Computed values

[HSE06] Sr3MnBi2O9 in No. 164: atomic volume = 14.0 Å³ per atom
[GLLB-SC] Sr2TeSe2 in No. 139: electron effective mass m* = 0.32 m_e
[PBEsol0] Be4MgTe5 in No. 119: computed band-gap energy = 3.32 eV
[GFN1-xTB (tight binding)] Ge5Si8C in R3m, -1% biaxial strain in the (0001) plane: atomic volume = 20.8 Å³ per atom
[GGA-PBEsol] GeSe2 in No. 122: atomic volume = 26.8 Å³ per atom
[GGA-PBEsol] TaNb2Cr2N5 in No. 44, at 5 GPa: computed band-gap energy = 0.00 eV
[r²SCAN] MnNiPt6 in No. 139: atomic volume = 14.6 Å³ per atom
[DSH] BaSrPBr in No. 160: computed band-gap energy = 2.60 eV
[r²SCAN] TiNb2Si2 in No. 127, -0.75% biaxial strain in the (001) plane: out-of-plane strain normal to (001) = 0.530 %
[GGA-PBEsol] Ca2Zn4AlSn3 in C222: atomic volume = 21.6 Å³ per atom
[evGW0@r²SCAN] Cd2Zn4S5Te in No. 143, -3% biaxial strain in the (0001) plane: computed smallest direct gap = 2.916 eV
[LDA] Co4Pt5Cu in P4/mmm: orbital moment m_orb of the most strongly magnetic element = 0.079 Bohr magnetons, Poisson's ratio (Voigt–Reuss–Hill average) = 0.301, speed of sound (longitudinal, polycrystalline) = 5.075 km s⁻¹, transverse acoustic velocity v_T in polycrystalline form = 2.710 km s⁻¹, elastic Debye temperature θ_D = 386.6 K
[GGA-PBEsol] MgErCu2 in No. 225 (remark: not the ground state; without LO-TO splitting): highest-frequency Γ mode without LO–TO splitting = 227 1/cm
[LDA (VWN)] TaPtS4 in No. 10, at 2 GPa: density of states within about 0.2 eV of the Fermi energy = 0.538 states/eV per atom
[PET-OMAD-S (machine-learned potential)] NaLuTe2 in P-6m2: G_VRH = 9.86 GPa, isotropic Young's modulus in the Voigt–Reuss–Hill (VRH) scheme = 26.47 GPa, max. Γ phonon freq. (computed cell) = 172.0 1/cm, total energy with respect to the P63/mmc-ordered phase = 156.0 meV per atom, Poisson's ratio (Voigt–Reuss–Hill average) = 0.342, speed of sound (longitudinal, polycrystalline) = 2.533 km s⁻¹
[PET-OMat-S (machine-learned potential)] Sc6CrIr5 in No. 71: G_VRH = 60.27 GPa, isotropic Young's modulus in the Voigt–Reuss–Hill (VRH) scheme = 158.2 GPa, Poisson's ratio (Voigt–Reuss–Hill average) = 0.312, speed of sound (longitudinal, polycrystalline) = 4.601 km s⁻¹, transverse acoustic velocity v_T in polycrystalline form = 2.404 km s⁻¹, elastic Debye temperature θ_D = 311.2 K
[HSE06] Ga2SeS in P2/m, +1% uniaxial strain along [010]: computed smallest direct gap = 2.436 eV
[LDA] AgCdAlTe3 in Cm, +1.6% biaxial strain in the (001) plane, other dimensions held (remark: doubtful: the gap is so narrow that the bands may be inverted): hole effective mass (harmonic mean over directions) = 0.666 m_e
[N12-SX] Ga4NPAs2 in P-4m2: computed smallest direct gap = 0.903 eV, median optical transition energy = 5.271 eV
[HSE06] Zr4GeCdC2 in No. 187: computed band-gap energy = 0.00 eV
[HSE06] ordered MgHf0.5Zr0.5N2 in No. 10, +2% biaxial strain in the (001) plane: a-axis lattice constant = 5.544 Å, unit cell dimension b = 3.257 Å, c = 5.512 Å, crystallographic density D_x = 6.662 g/cm3, average nearest-neighbor distance = 2.239 Å, min. Zr–1NN distance = 2.221 Å
[HSE06] In2PbZrO6 in No. 146: computed band-gap energy = 3.60 eV
[r²SCAN] FeIr4 in No. 12: density of states within about 0.4 eV of the Fermi energy = 0.755 states/eV per atom, highest spin moment of any atom = 3.086 Bohr magnetons
[AM05] TaRuCoAl in Pmmm: density of states within about 0.2 eV of the Fermi energy = 0.673 states/eV per atom, Fermi-surface average of v_F = 3.142 10⁵ m/s, spin polarization around the Fermi energy = 30.07 %, highest spin moment of any atom = 0.498 Bohr magnetons